Computed values

Formula & Space group & Case & Theory & Remark & Electron work function [eV] \\
\hline
WMoGe$_{2}$ & P$\bar{6}$m2 & (11$\bar{2}$0) surface, thickness t = 11.1 Å & LDA & - & 4.67 \\
Co$_{2}$Pt & I4$_{1}$/amd & (001) surface, thickness t = 5.5 Å & r²SCAN & - & 4.95 \\
AgCu7 & P4/mmm & (110) surface, 3.7 Å film & PBEsol & - & 4.76 \\
CaMg3 & P63/mmc & (10-11) surface, 11.8 Å film & r²SCAN & - & 3.52 \\
HfSn$_{4}$SSe$_{9}$ & - & arsenic incorporated on the selenium sublattice (AsSe) (site 2 of 9) in a sheet, 1 out of 18 & mBEEF & doubtful & 6.19 \\
BaGdO2 & R-3m & (11-20) surface, 3.5 Å film & HSE06 & - & 2.92 \\
MoAs$_{2}$ & C2/m & (010) surface, thickness t = 9.8 Å & LDA & - & 4.72 \\
Pd$_{2}$AsSe & P2$_{1}$/c & (001) surface, thickness t = 8.5 Å & r²SCAN & - & 5.09 \\
Ti$_{7}$Nb$_{3}$ & C2/m & (110) surface, thickness t = 13.0 Å & HSEsol & - & 3.93 \\
MoN$_{2}$ & P$\bar{6}$m2 & (11$\bar{2}$0) surface, thickness t = 11.5 Å & HSE06 & - & 3.52 \\
Rb2HgGeSe4 & I-42m & (001) surface, 17.3 Å film & r²SCAN & - & 5.35 \\
CeRuSn & C2/m & (001) surface, 14.4 Å film & r²SCAN & - & 4.13 \\
MgScIr2Ga2 & P-3m1 & (11-20) surface, 6.5 Å film & optB88-vdW & - & 4.28 \\
Pd$_{2}$Ag$_{5}$ & C2/c & (001) surface, thickness t = 11.0 Å & v2-sregTM & - & 4.37 \\
Nb$_{2}$WTiO$_{8}$ & Cmmm & (100) surface, thickness t = 6.8 Å & HSEsol & - & 4.07 \\
BaRhTeO$_{6}$ & - & (11-20) film, ca. 8 Å thick, in the ordered crystal's own setting & PBEsol & - & 5.28 \\